DFT results

NaInGe2O6 [No. 15] was studied in r2SCAN meta-GGA, where its highest lattice vibrational frequency equals 917 cm^-1, its highest LO phonon frequency at Γ equals 917 cm^-1, its phonon band centre equals 373 cm^-1, its equivalent Debye temperature for the first phonon frequency moment equals 715 K, its widest gap in the phonon density of states equals 177 cm^-1 and its vibrational zero-point energy equals 69.3 meV/atom.

VS [P63/mmc] was studied in r2SCAN meta-GGA, where its highest lattice vibrational frequency equals 372 cm^-1, its phonon band centre equals 243 cm^-1, its equivalent Debye temperature for the first phonon frequency moment equals 466 K, its widest gap in the phonon density of states equals 30 cm^-1, its vibrational zero-point energy equals 45.2 meV/atom and its specific heat capacity at constant volume cV (T = 298 K) equals 0.532 J/g·K.

ZnSnSbP [No. 24] was studied in r²SCAN+rVV10 (remark: may be too low, without LO-TO splitting), where its highest lattice vibrational frequency equals 319 cm^-1.

Within r²SCAN+U, V2F7 [No. 15] is found to have a highest lattice vibrational frequency of 822 cm^-1, a highest LO phonon frequency at Γ of 822 cm^-1, a phonon band centre of 311 cm^-1, an equivalent Debye temperature for the first phonon frequency moment of 597 K, a widest gap in the phonon density of states of 69 cm^-1 and a vibrational zero-point energy of 57.9 meV/atom.

Within r²SCAN+U, MnInGaO4 [Imma] (remark: may be too low, without LO-TO splitting) is found to have a highest lattice vibrational frequency of 676 cm^-1.

NbO [Pm-3m] was studied in r2SCAN meta-GGA (remark: may be too low, without LO-TO splitting), where its highest lattice vibrational frequency equals 624 cm^-1.

MgNiCo3O8 [No. 166] was studied in r²SCAN+U, where its highest lattice vibrational frequency equals 674 cm^-1, its highest LO phonon frequency at Γ equals 672 cm^-1, its phonon band centre equals 414 cm^-1, its equivalent Debye temperature for the first phonon frequency moment equals 794 K, its widest gap in the phonon density of states equals 0 cm^-1 and its vibrational zero-point energy equals 76.9 meV/atom.

Within r2SCAN meta-GGA, Ag2MnSnS4 [No. 31] is found to have a highest lattice vibrational frequency of 359 cm^-1, a highest LO phonon frequency at Γ of 359 cm^-1, a phonon band centre of 175 cm^-1, an equivalent Debye temperature for the first phonon frequency moment of 335 K, a widest gap in the phonon density of states of 28 cm^-1 and a vibrational zero-point energy of 32.5 meV/atom.

CuAl5Se8 [F-43m] was studied in r2SCAN meta-GGA, where its highest lattice vibrational frequency equals 393 cm^-1, its highest LO phonon frequency at Γ equals 393 cm^-1, its phonon band centre equals 195 cm^-1, its equivalent Debye temperature for the first phonon frequency moment equals 375 K, its widest gap in the phonon density of states equals 14 cm^-1 and its vibrational zero-point energy equals 36.3 meV/atom.

Within r2SCAN meta-GGA, ordered ZnTe0.5S0.5 [No. 115] is found to have a highest lattice vibrational frequency of 298 cm^-1, a highest LO phonon frequency at Γ of 295 cm^-1, a phonon band centre of 163 cm^-1, an equivalent Debye temperature for the first phonon frequency moment of 312 K, a widest gap in the phonon density of states of 36 cm^-1 and a vibrational zero-point energy of 30.3 meV/atom.

Within r²SCAN+rVV10, TlErS2 [No. 166] is found to have a highest lattice vibrational frequency of 294 cm^-1, a highest LO phonon frequency at Γ of 294 cm^-1, a phonon band centre of 148 cm^-1, an equivalent Debye temperature for the first phonon frequency moment of 284 K, a widest gap in the phonon density of states of 40 cm^-1 and a vibrational zero-point energy of 27.5 meV/atom.

Within r2SCAN meta-GGA, La3AlCrS7 [P21] is found to have a highest lattice vibrational frequency of 491 cm^-1, a highest LO phonon frequency at Γ of 489 cm^-1, a phonon band centre of 200 cm^-1, an equivalent Debye temperature for the first phonon frequency moment of 385 K, a widest gap in the phonon density of states of 63 cm^-1 and a vibrational zero-point energy of 37.3 meV/atom.

Within r²SCAN+rVV10, orthorhombic SnS [No. 62] is found to have a highest lattice vibrational frequency of 292 cm^-1, a phonon band centre of 149 cm^-1, an equivalent Debye temperature for the first phonon frequency moment of 287 K, a widest gap in the phonon density of states of 44 cm^-1, a vibrational zero-point energy of 27.8 meV/atom and a specific heat capacity at constant volume cV (T = 298 K) of 0.314 J/g·K. Experimentally, SnS (Pnma) has a Debye temperature of 300 K (orthorhombic layer, calorimetric, three-dimensional Debye fit over narrow temperature range).

Within r2SCAN meta-GGA, AgRuO4 [No. 88] (remark: may be too low, without LO-TO splitting) is found to have a highest lattice vibrational frequency of 851 cm^-1.

Within r²SCAN+U, CaMoSiO5 [No. 15] is found to have a highest lattice vibrational frequency of 1005 cm^-1, a highest LO phonon frequency at Γ of 994 cm^-1, a phonon band centre of 417 cm^-1, an equivalent Debye temperature for the first phonon frequency moment of 800 K, a widest gap in the phonon density of states of 113 cm^-1 and a vibrational zero-point energy of 77.6 meV/atom.

Within r2SCAN meta-GGA, Cu3O2F2 [No. 14] is found to have a highest lattice vibrational frequency of 664 cm^-1, a highest LO phonon frequency at Γ of 664 cm^-1, a phonon band centre of 296 cm^-1, an equivalent Debye temperature for the first phonon frequency moment of 568 K, a widest gap in the phonon density of states of 49 cm^-1 and a vibrational zero-point energy of 55.1 meV/atom.

Within r2SCAN meta-GGA, raspite (PbWO4) is found to have a highest lattice vibrational frequency of 902 cm^-1, a highest LO phonon frequency at Γ of 902 cm^-1, a phonon band centre of 336 cm^-1, an equivalent Debye temperature for the first phonon frequency moment of 644 K, a widest gap in the phonon density of states of 41 cm^-1 and a vibrational zero-point energy of 62.5 meV/atom.

Within r2SCAN meta-GGA, CaGeIrO6 [No. 163] is found to have a highest lattice vibrational frequency of 731 cm^-1, a phonon band centre of 389 cm^-1, an equivalent Debye temperature for the first phonon frequency moment of 745 K, a widest gap in the phonon density of states of 59 cm^-1, a vibrational zero-point energy of 72.3 meV/atom and a specific heat capacity at constant volume cV (T = 298 K) of 0.411 J/g·K.

Ga2GeSe [No. 122] was studied in r2SCAN meta-GGA, where its highest lattice vibrational frequency equals 302 cm^-1, its highest LO phonon frequency at Γ equals 302 cm^-1, its phonon band centre equals 163 cm^-1, its equivalent Debye temperature for the first phonon frequency moment equals 313 K, its widest gap in the phonon density of states equals 0 cm^-1 and its vibrational zero-point energy equals 30.4 meV/atom.

La2(CN2)NCl [No. 65] was studied in r2SCAN meta-GGA, where its highest lattice vibrational frequency equals 2171 cm^-1, its highest LO phonon frequency at Γ equals 2165 cm^-1, its phonon band centre equals 399 cm^-1, its equivalent Debye temperature for the first phonon frequency moment equals 766 K, its widest gap in the phonon density of states equals 716 cm^-1 and its vibrational zero-point energy equals 74.3 meV/atom.

Within r2SCAN meta-GGA, AgCuCr4Se8 [F-43m] is found to have a highest lattice vibrational frequency of 270 cm^-1, a phonon band centre of 163 cm^-1, an equivalent Debye temperature for the first phonon frequency moment of 313 K, a widest gap in the phonon density of states of 0 cm^-1, a vibrational zero-point energy of 30.3 meV/atom and a specific heat capacity at constant volume cV (T = 298 K) of 0.326 J/g·K.

CuMg14AlO16 [No. 123] was studied in r2SCAN meta-GGA, where its highest lattice vibrational frequency equals 733 cm^-1, its highest LO phonon frequency at Γ equals 733 cm^-1, its phonon band centre equals 389 cm^-1, its equivalent Debye temperature for the first phonon frequency moment equals 746 K, its widest gap in the phonon density of states equals 0 cm^-1 and its vibrational zero-point energy equals 72.3 meV/atom.

CdCl2-type NiI2 [R-3m] was studied in r²SCAN+U+rVV10, where its highest lattice vibrational frequency equals 189 cm^-1, its highest LO phonon frequency at Γ equals 187 cm^-1, its phonon band centre equals 110 cm^-1, its equivalent Debye temperature for the first phonon frequency moment equals 211 K, its widest gap in the phonon density of states equals 19 cm^-1 and its vibrational zero-point energy equals 20.4 meV/atom.

Zr2Ga [No. 140] was studied in r2SCAN meta-GGA, where its highest lattice vibrational frequency equals 230 cm^-1, its phonon band centre equals 150 cm^-1, its equivalent Debye temperature for the first phonon frequency moment equals 288 K, its widest gap in the phonon density of states equals 0 cm^-1, its vibrational zero-point energy equals 27.9 meV/atom and its specific heat capacity at constant volume cV (T = 298 K) equals 0.283 J/g·K.